Sr$_2$MgSbAs (space group #36) was studied in r2SCAN+rVV10, where its orientationally averaged effective hole mass (harmonic average) equals 0.450 m₀.
Cs2CaCdSb2 (space group P-4m2) was studied in N12, where its orientationally averaged effective hole mass (harmonic average) equals 0.605 m₀, its shear modulus (VRH average) equals 9.95 GPa, its Young's modulus (Voigt–Reuss–Hill average) equals 24.64 GPa, its elastic stiffness coefficient c$_{11}$ equals 38.17 GPa and its elastic stiffness coefficient c$_{12}$ equals 7.86 GPa.